Calculated properties

As4S5 (space group P21/m), interstitial S / the study of a defect in DD-RSH-CAM (on r2SCAN+rVV10's structures) / donor level below the CBM (DD-RSH-CAM): 2.40 eV / acceptor charge transition level (CTL) of the defect above EV in DD-RSH-CAM: 2.75 eV / deepest defect level from the nearest band edge (DD-RSH-CAM): 0.55 eV
cubic indium oxide, Mg interstitial defect (Mgᵢ) / a hydrogen-like model (on r2SCAN's band mass) (remark: a hydrogen-like estimate) / donor level below the CBM (DD-RSH-CAM): 0.03 eV / deepest defect level from the nearest band edge (DD-RSH-CAM): 0.10 eV